Computed values

At the BEEF-vdW on rev-vdW-DF2 geometries level, an ordered monolayer of the thiol C2H6S (R-SH → RS* + H*, R = ethyl, H* on a surface anion) on clean (101) facet of anatase-phase TiO2 (2.58 molecules per nm², 1 per cell) (remark: not checked against measurements; protons moved, so the layer isn't quite the equation's product) shows a monolayer formation energy per molecule from the uncoated substrate and the vapor (negative values favorable) of -0.68 eV.

According to r²SCAN+rVV10 on rev-vdW-DF2 geometries, an ordered monolayer of the aminosilane C6H17NSi (O-H* + R-SiMe2(NMe2) → O-SiMe2R* + HNMe2, R = ethyl) on α-SiO2(0001) (quartz) bearing 9.7 geminal Si-OH groups per nm² (2.44 molecules per nm², 2 per cell) (remark: not checked against measurements) has a monolayer formation energy per molecule from the uncoated substrate and the vapor (negative values favorable) of -0.81 eV.

According to r²SCAN+rVV10 on rev-vdW-DF2 geometries, an ordered monolayer of the phosphonic acid C18H39O3P (R-PO(OH)2 → RPO3H* + H*, R = octadecyl, H* on a surface anion) on bare monoclinic HfO2(001) (3.79 molecules per nm², 1 per cell) (remark: not checked against measurements) has a monolayer formation energy per molecule from the uncoated substrate and the vapor (negative values favorable) of -5.29 eV.

According to BEEF-vdW on rev-vdW-DF2 geometries, an ordered monolayer of the carboxylic acid C12H24O2 (R-COOH → RCOO* + ½ H2, R = undecyl) on clean cobalt (0001) surface (5.44 molecules per nm², 2 per cell) (remark: not checked against measurements) has a monolayer formation energy per molecule from the uncoated substrate and the vapor (negative values favorable) of -1.31 eV and a WF of the uncoated surface of 5.14 eV.